{"compound": "TiPdNiAl", "space_group": "F-43m", "method": "PBEsol", "near-Fermi-level density of states (DOS, window half-width ≈ 0.2 eV) [states/eV per atom]": 0.854, "average Fermi velocity [10⁵ m/s]": 3.081, "G_Hill [GPa]": 45.66, "Hill Young's modulus EH [GPa]": 126.1, "C11 [GPa]": 203.4, "C12 [GPa]": 163.0}
{"compound": "Zr₂ZnAl(010)", "space_group": "Amm2", "system": "6.7 Å film", "method": "HSE12s", "work function Φ [eV]": 3.35}
{"compound": "Ga7PAs2Sb4", "space_group": "Imm2", "system": "neutral Ga vacancy (site 6 of 7), 28-atom cell, from the pure elements", "method": "HSE06", "remark": "doubtful: it includes the strain energy of another functional's geometry", "defect formation enthalpy ΔHf [eV]": 4.05}
{"compound": "IrCo₂", "space_group": "C2/m", "method": "LDA", "total magnetic moment per atom [μB/atom]": 1.04}
{"compound": "Ti₆Pt₇Al₁₆", "space_group": "Fm-3m", "method": "MACE-MPA-0 (machine-learned potential)", "formation energy per atom [eV atom⁻¹]": -0.82}
{"compound": "yttrium monocarbide(010)", "space_group": "C2/m", "system": "7.0 Å film", "method": "r2SCAN", "mean distance to the closest neighbouring atom [Å]": 1.878, "slab thickness between the outermost nuclei [Å]": 5.358, "minimum interatomic distance [Å]": 1.337}
{"compound": "VTa₂NbC₄(11-20)", "space_group": "R-3m", "system": "7.7 Å film", "method": "PBEsol", "work function Φ [eV]": 4.08}
{"compound": "Cu₂PdSiTe₄", "space_group": "I-42m", "system": "neutral copper antisite on the silicon site, 32-atom cell, from the pure elements", "method": "TM", "remark": "doubtful: it includes the strain energy of another functional's geometry", "defect formation enthalpy ΔHf [eV]": 0.65}
{"compound": "In3Ga3PAs5", "space_group": "Cm", "system": "Si substituting for Ga (site 2 of 3), 1 in 9", "method": "r2SCAN", "remark": "doubtful", "substitution energy [eV]": 1.31}
{"compound": "Y₂ScGa₉", "space_group": "P4/mmm", "system": "terbium dopant on an yttrium site, 1 in 4", "method": "r2SCAN", "near-Fermi-level density of states (DOS, window half-width ≈ 0.4 eV) [states/eV per atom]": 0.447, "spin polarization near the Fermi level [%]": -20.60, "total spin magnetic moment of the cell [μ_B]": 5.83, "largest local spin magnetic moment μ_spin [μ_B]": 6.021}
{"compound": "Co₂BiO₆(11-20)", "space_group": "P-31m", "system": "4.9 Å film", "method": "HISS", "total magnetic moment per atom [μB/atom]": 0.33}
{"compound": "Cu₂CrS₄", "space_group": "P-42m", "system": "2D form, 1 layer", "method": "LDA", "remark": "doubtful: it includes the strain energy of another functional's geometry", "formation energy per atom [eV atom⁻¹]": -0.34}
{"compound": "Zr₄CO", "space_group": "Pnc2", "system": "neutral zirconium interstitial, 24-atom cell, from the pure elements", "method": "PBEsol", "defect formation enthalpy ΔHf [eV]": 4.80}
{"compound": "half-Heusler ZrIrAs(110)", "system": "8.6 Å film", "method": "PBEsol", "γ_surf [J/m²]": 1.88}
{"compound": "LaIrAl3", "system": "(100) film, about 9 Å thick, with In for the outermost Al", "method": "PBEsol", "mean distance to the closest neighbouring atom [Å]": 2.616, "distance between the outermost atomic planes [Å]": 7.581, "distance from a substituted site to the nearest host atom in the film [Å]": 2.660}
{"compound": "RuCoCu", "space_group": "P-3m1", "method": "PBEsol", "C13 [GPa]": 124.5, "C33 [GPa]": 405.8, "C44 [GPa]": 90.11, "largest local spin magnetic moment μ_spin [μ_B]": 1.476, "Poisson's ratio (Hill)": 0.307, "speed of sound (longitudinal, polycrystalline) [km s⁻¹]": 5.965}
{"compound": "Y2NbIr3", "space_group": "P63/mmc", "method": "LDA", "near-Fermi-level density of states (DOS, window half-width ≈ 0.4 eV) [states/eV per atom]": 0.684}
{"compound": "Zr₂Ni₂GeSb", "space_group": "Fdd2", "system": "tantalum dopant on a zirconium site, 1 in 8", "method": "r2SCAN", "substitution energy [eV]": 2.14}
{"compound": "HfCu2In", "space_group": "Fm-3m", "method": "WC", "remark": "doubtful: it includes the strain energy of another functional's geometry", "formation energy per atom [eV atom⁻¹]": -0.19}
{"compound": "CoIn₂(010)", "space_group": "Fddd", "system": "9.4 Å film", "method": "HSE06", "remark": "doubtful", "work function Φ [eV]": 3.89}
{"compound": "V₃PtN(100)", "space_group": "C2/m", "system": "13.2 Å film", "method": "HSE06", "near-Fermi-level density of states (DOS, window half-width ≈ 0.2 eV) [states/eV per atom]": 0.540}
{"compound": "NbW₂(100)", "space_group": "Cmmm", "system": "6.4 Å film", "method": "HSE06", "work function Φ [eV]": 4.05}
{"compound": "Ag₅F₃Br₂(100)", "space_group": "C2/m", "system": "5.1 Å film", "method": "HSE06", "calculated energy band gap [eV]": 2.39}
{"compound": "Ca₂N₂S", "space_group": "C2/c", "method": "PET-MAD-S 1.6 (machine-learned potential)", "formation energy per atom [eV atom⁻¹]": -1.31}